{"compound": "clean (111) facet of Cu", "system": "reaction Hf(NMe2)4 → Hf(NMe2)3* + NMe2* (Hf(NMe2)4 = tetrakis(dimethylamido)hafnium) at a full inhibitor layer of ethanol (bound by EtOH → C2H5O* + ½ H2; 4.7 per nm²), cell footprint 1.48 nm²", "method": "rev-vdW-DF2//r2SCAN+rVV10", "remark": "not checked against measurements; from a constrained structure, not a true saddle; includes a rearrangement of the surface; the inhibitors move aside, over an unknown barrier", "ETS − E(separated reactants) [eV]": 0.83, "reaction barrier from the adsorbed state [eV]": 1.37}
{"compound": "the aqueous oxidation of the Si-H bond of SiH(SiH3)2-H (a cluster model of silicon) by HO2⁻", "system": "1 further explicit water, etchant at 1 mol/L, multistep oxidation", "method": "ωB97M-V/SMD//B3LYP-D4", "remark": "this method missed its lab check; probably too high, as this functional overestimates saddles with a long O-O bond; with so few waters the separated reactants lie too high, so the etchant seems too reactive", "electronic energy of the second transition state relative to the separated reactants (H-O forms, Si-H breaks and O-O breaks) [kJ/mol]": 26.9}
{"compound": "gaseous AlClBr⁻", "system": "singlet, anion of: bromochloroaluminium", "method": "ωB97X-D3(BJ)", "q_Hirshfeld(Al) [e]": -0.14, "q_Hirshfeld(Cl) [e]": -0.42, "q_Hirshfeld(Br) [e]": -0.45}
{"compound": "low-density amorphous InGaZnO4 (5.24 g/cm³)", "system": "In atom (bonded to 4 O and 1 H; to 5 O without the defect; 1.78 Å from the defect) at an O vacancy holding one H (charge -1; as H on metal; the missing O was bonded to 1 Ga and 2 Zn; nearest metals Zn at 1.3 Å, Zn at 1.6 Å, Ga at 1.7 Å, In at 3.1 Å and Zn at 3.5 Å)", "method": "HSE06 on r2SCAN geometries", "remark": "such values missed their lab check, which had only other elements; a learned potential made the glass; metals trap two of the electrons, and in HSE06 such forms are almost never as stable as charge +1; the sign means little, as η is near 1", "¹¹⁵In C_Q [MHz]": 216}